{"formula": "Y6LaSbO12", "sg": "#148", "xc": "HSE06", "remark": "doubtful: it includes the strain energy of another functional's geometry", "mixing enthalpy with respect to R-3 Y3SbO6 and R-3 Y3LaO6 [meV atom⁻¹]": 9.355}